DFT results

Task: estimate the r2SCAN meta-GGA result for Ca2Ir2Al3 [C2/m].
Answer: field gradient Vzz (Ir) -26.8 ×10²¹ V/m² and field gradient's asymmetry (Ir) 0.35

Task: estimate the r²SCAN+rVV10 with HSE06 band edges result for Cmc21 Bi2SiO5(110) on I-42d MgGeAs2(110) (remark: this method missed its lab check).
Answer: conduction offset (film less substrate) -0.56 eV

Task: estimate the r2SCAN meta-GGA result for the 193Ir Mössbauer spectrum of Ti6IrSn2 [P-62m].
Answer: quadrupole splitting (Ir) 7.21 mm/s, field gradient Vzz (Ir) 46.7 ×10²¹ V/m² and field gradient's asymmetry (Ir) 0.04

Task: estimate the HSE06 hybrid DFT result for Se on Al's site in amorphous AlN (remark: this method missed its lab check in oxides; a learned potential made the glass; often inside a band).
Answer: standard deviation over sites of the vertical level above valence band (charge 0 to +1) 0.18 eV

Task: estimate the r²SCAN+SOC result for Cr2Ni9Ga [P4/mmm].
Answer: orbital moments (spins along c, Cr) 0.004 μB and orbital moments (spins along a, Cr) 0.004 μB

Q: What does HSE06 with a spin-orbit shift give for MoSeS on Bi2Se3?
A: The theoretical lower sheet's gap is 0.792 eV and the theoretical upper sheet's gap is 1.938 eV.

Q: What does r²SCAN+U give for lithium iron(III) pyrophosphate (LiFeP2O7) [P2_1]?
A: The rms displacement along one axis at 298 K (Li) is 0.121 Å, the rms displacement along one axis at 298 K (Fe) is 0.072 Å, the rms displacement along one axis at 298 K (P) is 0.070 Å and the rms displacement along one axis at 298 K (O) is 0.094 Å.

Task: estimate the DD-RSH-CAM result for a missing arsenic atom (v_As) in platinum diarsenide (PtAs2) [Pa-3].
Answer: transition level above valence band (0/-1) 0.25 eV and transition level below conduction band (0/-1) 0.13 eV

Task: estimate the r2SCAN meta-GGA result for the 197Au Mössbauer spectrum of Sr8RhAgAu2 [P2/m].
Answer: quadrupole splitting (Au) -0.24 mm/s, field gradient Vzz (Au) -2.23 ×10²¹ V/m² and field gradient's asymmetry (Au) 0.20

Q: What does r²SCAN+rVV10 give for RbPuAu2Sb2 [P-3m1]?
A: The quadrupole coupling size (Au) is 492 MHz, the highest NQR line (Au) is 246 MHz and the field gradient's asymmetry (Sb) is 0.05.

Q: What does r²SCAN+SOC give for VCu5Zn4 [P4/mmm]?
A: The orbital moments (spins along c, V) is -0.013 μB.

Task: estimate the r²SCAN+rVV10 shifted to the HSE06 gap result for K4NaCuAs2 [P63/mmc].
Answer: direct absorption at 589 nm 19 per μm and efficiency of an ideal solar cell 0.5 μm thick by direct absorption 16.9 %